Relaxed structures from a DFT study of the aqueous equilibrium [Cr(H2O)6]³⁺ + C10H12N2O8⁴⁻ ⇌ [Cr(C10H12N2O8)]⁻ + 6 H2O; ligand, in any protonation state: ethylenediaminetetraacetate

They can include metastable forms and fragments. Learned potentials proposed many of the starting structures.

A dissolved species (10 C, 1 Cr, 12 H, 2 N and 8 O atoms, charge -1, quartet), relaxed in B3LYP-D4 in a continuum of water:
33
pbc="F F F"
Cr -1.019 -0.441 -0.397
O -1.257 -2.355 -0.894
C -0.335 -3.154 -0.457
O -0.399 -4.384 -0.521
C 0.872 -2.475 0.205
N 0.966 -1.074 -0.267
C 1.567 -1.004 -1.63
C 0.718 -0.213 -2.615
O -0.466 0.101 -2.208
O 1.164 0.068 -3.731
C 1.616 -0.117 0.679
C 1.117 1.297 0.393
N -0.373 1.33 0.498
C -1.046 2.398 -0.277
C -2.466 1.941 -0.64
O -2.66 0.659 -0.636
O -3.329 2.77 -0.939
C -0.832 1.327 1.918
C -1.309 -0.041 2.385
O -1.449 -0.932 1.461
O -1.56 -0.236 3.577
H 0.696 -2.479 1.29
H 1.794 -3.039 0.003
H 2.577 -0.573 -1.583
H 1.669 -2.019 -2.041
H 2.711 -0.161 0.577
H 1.365 -0.424 1.702
H 1.394 1.613 -0.621
H 1.567 2.009 1.101
H -0.503 2.557 -1.218
H -1.073 3.349 0.273
H -0.034 1.689 2.581
H -1.682 2.015 2.031

A dissolved species (10 C, 1 Cr, 14 H, 2 N and 9 O atoms, charge -1, quartet), relaxed in B3LYP-D4 in a continuum of water:
36
pbc="F F F"
Cr -0.703 -0.147 -0.868
O -0.076 -2.011 -0.856
C 0.126 -2.604 0.276
O 0.52 -3.767 0.381
C -0.211 -1.792 1.518
N -0.3 -0.331 1.243
C -1.18 0.35 2.238
C -2.607 -0.166 2.48
O -3.078 0.096 3.607
O -3.25 -0.767 1.563
C 1.053 0.322 1.384
C 1.944 0.11 0.175
N 1.234 0.588 -1.043
C 1.151 2.079 -1.108
C -0.238 2.621 -0.787
O -1.181 1.742 -0.688
O -0.41 3.835 -0.662
C 1.754 0.018 -2.31
C 0.624 -0.071 -3.337
O -0.572 -0.097 -2.836
O 0.869 -0.148 -4.542
H -1.194 -2.155 1.849
H 0.511 -1.999 2.321
H -0.668 0.337 3.213
H -1.275 1.401 1.93
H 0.882 1.395 1.536
H 1.547 -0.06 2.29
H 2.196 -0.947 0.032
H 2.886 0.662 0.312
H 1.399 2.416 -2.124
H 1.887 2.533 -0.43
H 2.599 0.602 -2.701
H 2.101 -1.008 -2.125
O -2.628 -0.702 -0.845
H -2.922 -0.761 0.152
H -2.792 -1.573 -1.241

A dissolved species (10 C, 1 Cr, 14 H, 2 N and 9 O atoms, charge -1, quartet), relaxed in B3LYP-D4 in a continuum of water:
36
pbc="F F F"
Cr -0.709 -0.166 -0.854
O -0.118 -2.041 -0.849
C 0.122 -2.637 0.273
O 0.506 -3.806 0.361
C -0.151 -1.822 1.528
N -0.275 -0.363 1.253
C -1.161 0.302 2.252
C -2.572 -0.252 2.505
O -3.178 -0.928 1.615
O -3.063 0.045 3.615
C 1.068 0.311 1.375
C 1.952 0.079 0.165
N 1.236 0.543 -1.055
C 1.17 2.033 -1.143
C -0.207 2.597 -0.81
O -1.157 1.73 -0.677
O -0.365 3.814 -0.705
C 1.735 -0.051 -2.319
C 0.593 -0.123 -3.335
O -0.598 -0.114 -2.823
O 0.825 -0.217 -4.541
H -1.103 -2.199 1.924
H 0.625 -2.015 2.284
H -0.643 0.307 3.224
H -1.284 1.349 1.941
H 0.884 1.385 1.506
H 1.571 -0.046 2.287
H 2.2 -0.981 0.037
H 2.898 0.63 0.288
H 1.406 2.351 -2.168
H 1.922 2.489 -0.484
H 2.589 0.511 -2.723
H 2.061 -1.083 -2.127
O -2.635 -0.726 -0.809
H -3.244 -0.077 -1.197
H -2.903 -0.83 0.189

A dissolved species with 12 outer waters (10 C, 1 Cr, 36 H, 2 N and 20 O atoms, charge -1, quartet), relaxed in B3LYP-D4 in a continuum of water:
69
pbc="F F F"
Cr 0.641 -0.388 -0.169
O 0.413 -2.315 -0.64
C 1.229 -3.127 -0.038
O 1.121 -4.355 -0.058
C 2.346 -2.465 0.771
N 2.552 -1.077 0.294
C 3.372 -1.053 -0.953
C 2.701 -0.289 -2.081
O 1.488 0.079 -1.882
O 3.32 -0.068 -3.134
C 3.066 -0.12 1.325
C 2.666 1.302 0.949
N 1.181 1.383 0.786
C 0.702 2.453 -0.121
C -0.619 2.025 -0.76
O -0.903 0.765 -0.699
O -1.336 2.865 -1.317
C 0.47 1.43 2.099
C -0.123 0.087 2.49
O -0.089 -0.829 1.59
O -0.635 -0.077 3.606
H 2.012 -2.441 1.818
H 3.269 -3.059 0.717
H 4.364 -0.624 -0.755
H 3.533 -2.079 -1.312
H 4.16 -0.198 1.406
H 2.638 -0.405 2.295
H 3.128 1.602 -0.001
H 3.005 2.008 1.721
H 1.428 2.593 -0.934
H 0.583 3.413 0.402
H 1.142 1.789 2.89
H -0.367 2.139 2.04
O -3.347 4.289 0.195
H -4.021 3.602 -0.024
H -2.558 3.981 -0.291
O -2.295 -3.025 0.496
H -1.492 -2.581 0.174
H -2.151 -3.956 0.222
O -1.363 -5.395 -0.665
H -1.429 -6.331 -0.427
H -0.437 -5.124 -0.458
O -1.502 2.334 4.826
H -1.131 1.479 4.524
H -2.043 2.62 4.055
O -3.208 0.52 1.071
H -2.412 0.473 0.509
H -3.169 -0.264 1.67
O -2.961 -1.635 2.792
H -2.672 -2.253 2.081
H -2.136 -1.298 3.194
O -3.083 2.836 2.6
H -3.106 1.979 2.114
H -3.092 3.5 1.877
O -4.986 2.094 -0.427
H -4.483 1.466 0.137
H -4.576 1.987 -1.316
O 5.953 -0.881 -3.473
H 5.027 -0.578 -3.331
H 6.491 -0.084 -3.357
O -1.088 -3.423 -2.777
H -0.562 -2.955 -2.096
H -1.364 -4.231 -2.306
O -3.484 1.89 -2.768
H -2.687 2.238 -2.303
H -3.69 2.553 -3.444
O 1.861 1.274 -5.096
H 2.379 0.793 -4.411
H 2.36 1.143 -5.916

A dissolved species with 12 outer waters (10 C, 1 Cr, 36 H, 2 N and 20 O atoms, charge -1, quartet), relaxed in B3LYP-D4 in a continuum of water:
69
pbc="F F F"
Cr 0.266 0.234 0.315
O 0.017 -1.704 -0.068
C 0.859 -2.487 0.528
O 0.731 -3.714 0.584
C 2.039 -1.792 1.215
N 2.211 -0.432 0.651
C 2.929 -0.477 -0.657
C 2.153 0.18 -1.784
O 0.976 0.608 -1.489
O 2.652 0.267 -2.914
C 2.803 0.577 1.584
C 2.366 1.978 1.167
N 0.871 2.05 1.136
C 0.302 3.078 0.233
C -1.073 2.618 -0.259
O -1.309 1.346 -0.16
O -1.866 3.426 -0.749
C 0.289 2.153 2.507
C -0.241 0.824 3.017
O -0.324 -0.122 2.148
O -0.585 0.703 4.199
H 1.795 -1.716 2.283
H 2.952 -2.396 1.117
H 3.916 0.001 -0.572
H 3.105 -1.521 -0.952
H 3.901 0.505 1.58
H 2.459 0.343 2.6
H 2.737 2.223 0.163
H 2.771 2.725 1.865
H 0.945 3.178 -0.653
H 0.232 4.06 0.72
H 1.031 2.553 3.212
H -0.559 2.852 2.498
O -1.796 -2.033 -2.188
H -1.546 -1.232 -2.703
H -1.172 -2.032 -1.432
O -4.253 -1.403 -1.073
H -3.39 -1.637 -1.493
H -4.615 -0.671 -1.62
O -3.011 2.242 -3.057
H -2.297 1.586 -3.241
H -2.717 2.69 -2.235
O -5.225 0.863 -2.392
H -5.835 0.845 -3.144
H -4.426 1.376 -2.697
O -5.616 1.958 0.185
H -4.918 1.402 0.6
H -5.609 1.652 -0.746
O 1.909 -4.963 2.756
H 2.835 -5.159 2.549
H 1.547 -4.56 1.932
O 1.789 -2.907 4.699
H 0.854 -2.606 4.736
H 1.808 -3.616 4.02
O -3.592 0.216 1.068
H -2.798 0.663 0.713
H -3.819 -0.436 0.361
O 5.205 -0.708 -3.447
H 4.314 -0.342 -3.244
H 5.754 0.07 -3.623
O 1.068 0.406 -5.214
H 1.26 -0.406 -5.707
H 1.661 0.371 -4.428
O -1.028 0.362 -3.401
H -0.381 0.547 -2.686
H -0.453 0.332 -4.2
O -0.854 -1.969 4.861
H -1.184 -2.019 5.771
H -0.821 -1.004 4.653
